First-principles data

Al₅AsSb₄ (I4̄)
functional: r²SCAN
remark: doubtful
effective mass of electrons: 0.36 m_e

ZrHfGe₂O₈ (Cmmm)
functional: PBEsol
effective mass of electrons: 0.35 m_e